compound, space group, system, method, surface energy [J/m^2]
LiNbO3-type nickel titanate, -, (10-14) slab, r²SCAN+U, 1.53
rhombohedral BPSi₂, No. 160, (10-17) slab, r²SCAN, 1.17
BiMg2O2(AsO4), Cmcm, (221) surface, r²SCAN, 0.84
hexagonal CSb₃Th₅, No. 193, (11-20) slab, r²SCAN, 1.06
orthorhombic AlCu₄La, No. 65, (131) slab, r²SCAN, 1.33
hexagonal AlB₂Sc₂, No. 187, (0001) slab, r²SCAN, 1.49
orthorhombic Co₄La₁₁Mg₉, No. 65, (110) slab, r²SCAN, 0.81
hexagonal AlGeSr, No. 187, (10-11) slab, r²SCAN, 0.65